First-principles data

orthorhombic Lu2Ni2In in Cmmm ((010) surface on top, [001] current flow, single-crystal, purely diffuse surfaces, a the shorter of the a and b axes) was studied in r2SCAN + a Boltzmann size-effect model (remark: not checked against measurements; its bulk resistivity comes from a calculation that missed its lab check), where its resistivity at 295 K for a film thickness of 5 nm equals 16.3 μΩ·cm, its resistivity at 295 K for a film thickness of 10 nm equals 14.4 μΩ·cm and its resistivity at 295 K for a film thickness of 20 nm equals 13.3 μΩ·cm.